Simulation summary

When Ca₄ClHN₂ in R-3m, No. 166 is calculated with HSE, the mean electron effective mass is 0.81 m_e.

When AgCuF₈Sr₂ in Fmmm, No. 69 is calculated with GGA-PBEsol, the mean electron effective mass is 1.83 m_e.